First-principles data

crystal; system; functional; remark; result
Cu₂O(100) surface bearing 5.6 bridging OH groups per nm², representing the native oxide of copper; "reaction [C2H3O2]* + MoCl5 → Cl* + [C2H3O2]MoCl4* at a full inhibitor layer of acetic acid (bound by AcOH + OH* → C2H3O2* + H2O; 5.6 per nm²), 1.43 nm² cell, gas at 10 Pa"; transition-state theory on HSE06-D3(BJ)//r2SCAN+rVV10; "not checked against measurements; from a constrained structure, not a true saddle; its electronic state is in doubt; the top may be a constrained point on the way into the layer; with estimated vibrations"; "Arrhenius activation energy Ea with the adsorbed state as initial state, T = 400 °C 0.88 eV; log10 of the rate constant from the adsorbed state in s⁻¹ at 400 °C 5.9; log10 of the reverse rate constant in s⁻¹ at 400 °C 4.0; log10 of the forward turnover frequency in s⁻¹ at 400 °C, neglecting the reverse reaction -1.1"
methylated amorphous SiO₂ with 2.8 × 10¹⁴ Si-CH₃/cm² and 1.4 × 10¹⁴ OH/cm² (SiOCH model); reaction O-H* + SnCl4 → O-SnCl3* + HCl, 1.45 nm² cell, gas at 10 Pa; transition-state theory on r2SCAN+rVV10; "this method missed its lab check on sticking probabilities; one patch of a glass that a learned potential made; the slab may have a lower form"; "Arrhenius activation energy Ea with the adsorbed state as initial state, T = 250 °C 0.66 eV; log10 of the prefactor of the reaction from the adsorbed state in s⁻¹ at 250 °C 12.5; log10 of the rate constant from the adsorbed state in s⁻¹ at 250 °C 6.2; log10 of the reverse rate constant in s⁻¹ at 250 °C 9.7; log10 of the reaction probability per surface collision at 250 °C -6.1"
hydroxylated monoclinic ZrO2(-111), with 4.5 bridging OH per nm²; "reaction O-H* + MoO2Cl2 → O-MoO2Cl* + HCl at a full inhibitor layer of butanal (bound by butanal + H* → C4H9O*; 3.0 per nm²), less one molecule per cell,, 1.33 nm² cell, gas at 10 Pa"; transition-state theory on rev-vdW-DF2//r2SCAN+rVV10; "not checked against measurements; from a constrained structure, not a true saddle; the products lie above the transition state; with estimated vibrations"; "Arrhenius activation energy Ea with the adsorbed state as initial state, T = 400 °C 0.86 eV; log10 of the rate constant from the adsorbed state in s⁻¹ at 400 °C 6.8; log10 of the reaction probability per surface collision at 400 °C 0.0"
chlorinated monoclinic HfO2(-111), with 2.3 terminal Cl and 6.9 bridging Cl per nm²; reaction Cl* + SiMe3(NMe2) → NMe2* + SiMe3Cl (SiMe3(NMe2) = (dimethylamino)trimethylsilane), 1.31 nm² cell, gas at 10 Pa; transition-state theory on optB88-vdW//r2SCAN+rVV10; "r2SCAN+rVV10 missed its lab check on sticking probabilities; includes the strain of a crowded layer"; "Arrhenius activation energy Ea with the adsorbed state as initial state, T = 250 °C 2.77 eV; log10 of the rate constant from the adsorbed state in s⁻¹ at 250 °C -16.9; log10 of the reverse rate constant in s⁻¹ at 250 °C -10.7; log10 of the reaction probability per surface collision at 250 °C -28.9"
pristine W(110); "reaction C3H9Si* + H2O → C3H10Si + OH* at a full inhibitor layer of chlorotrimethylsilane (bound by SiMe3Cl → SiC3H9* + Cl*; 2.0 per nm²), 1.48 nm² cell, gas at 10 Pa"; transition-state theory on optB88-vdW//r2SCAN+rVV10; "r2SCAN+rVV10 missed its lab check on layers' densities and losses; includes a rearrangement of the surface; the products lie above the transition state"; "Arrhenius activation energy Ea with the adsorbed state as initial state, T = 250 °C 0.29 eV; log10 of the rate constant from the adsorbed state in s⁻¹ at 250 °C 9.9"
TiN(111) capped with a complete F layer in place of the next N layer; reaction Mo(CO)6 → Mo(CO)5* + CO, 0.93 nm² cell, gas at 10 Pa; transition-state theory on optB88-vdW//r2SCAN+rVV10; "r2SCAN+rVV10 missed its lab check on sticking probabilities; the saddle may be that of another motion"; "Arrhenius activation energy Ea with the adsorbed state as initial state, T = 250 °C 1.50 eV; log10 of the rate constant from the adsorbed state in s⁻¹ at 250 °C -0.5; log10 of the reverse rate constant in s⁻¹ at 250 °C 8.2; log10 of the reaction probability per surface collision at 250 °C -13.4"
a-Al₂O₃ with a surface OH coverage of 7.2 per nm²; "reaction [C6H13S]* + MoCl5 → Cl* + [C6H13S]MoCl4 at a full inhibitor layer of hexanethiol (bound by HexSH + OH* → C6H13S* + H2O; 4.5 per nm²), 1.11 nm² cell, gas at 10 Pa"; transition-state theory on r2SCAN+rVV10; "not checked against measurements; from a constrained structure, not a true saddle; one patch of a glass that a learned potential made; the slab has a lower form; the top may be a constrained point on the way into the layer; with estimated vibrations"; "Arrhenius activation energy Ea with the adsorbed state as initial state, T = 400 °C 0.72 eV; log10 of the prefactor of the reaction from the adsorbed state in s⁻¹ at 400 °C 10.3; log10 of the rate constant from the adsorbed state in s⁻¹ at 400 °C 4.9; log10 of the reaction probability per surface collision at 400 °C -8.6"
bare Ru(0001); "reaction EtI → C2H4* + I* + H* (in which further bonds part too; EtI = iodoethane), 1.01 nm² cell, gas at 10 Pa"; transition-state theory on r2SCAN+rVV10; "this method missed its lab check on sticking probabilities; a lower path may exist; a structure isn't fully relaxed; its electronic state is in doubt"; "Arrhenius activation energy Ea with the adsorbed state as initial state, T = 250 °C 0.07 eV; log10 of the prefactor of the reaction from the adsorbed state in s⁻¹ at 250 °C 13.6; log10 of the rate constant from the adsorbed state in s⁻¹ at 250 °C 12.9; log10 of the reaction probability per surface collision at 250 °C 0.0"